Calculated properties

When the gas-phase ion-pair formation e⁻ + HfF4(OH2) → HfF4⁻ + H2O⁺ + e⁻ is calculated with CCSD(T)//ωB97X-D3(BJ) (remark: not checked against measurements), the reaction threshold energy from thermochemistry at 0 K is 12.88 eV.

When a surface Ga atom (bonded to 3 N, and to O of the adsorbate; 1.9 Å below the adsorbate-free surface's top heavy atom) beside reacted O3 (split into H2NO (with NH2 from the slab, with no bond to the surface) and O2 (on Ga)) on GaN(10-10) with 1 ML of NH2 on Ga and 1 ML of H on N (1 ML = one per top-layer atom of that element) (coverage 1.01 per nm²) is calculated with r2SCAN+rVV10 (remark: other products may be lower), the distance from Ga to its nearest bonded N neighbour is 1.92 Å, the d_max(Ga–N) is 1.93 Å and the distance from surface Ga to the bonded O atom of the adsorbate is 1.88 Å.